Calculated properties

r²SCAN predicts that a free-standing 1.29 nm thick (100) film of NiAl (space group Pm-3m) (9 atomic layers, both faces Al-terminated, with 6.1 H atoms/nm² adsorbed in an ordered layer on the top face) (remark: not checked against measurements) has an adsorption energy per H atom (against ½ H2, negative if bound, without zero-point energy) of -0.39 eV.

RPBE on rescaled r2SCAN geometries predicts that a substrate-free layer, 1.24 nm thick, parallel to the (100) plane of cubic CoSi2 (space group No. 225) (9 atomic planes, Si termination on each side, ordered H adsorption on the top surface at 7.1 atoms nm⁻²) (remark: not checked against measurements) has an adsorption energy per H atom (against ½ H2, negative if bound, without zero-point energy) of -0.51 eV.

PBEsol on rescaled r2SCAN geometries gives a substrate-free layer, 1.18 nm thick, parallel to the (111) plane of cubic Al3Sc (space group No. 221) (slab of 5 atomic layers, ordered H adlayer (3.5 atoms/nm²) on the top surface) (remark: not checked against measurements) an adsorption energy per H atom (against ½ H2, negative if bound, without zero-point energy) of -0.48 eV.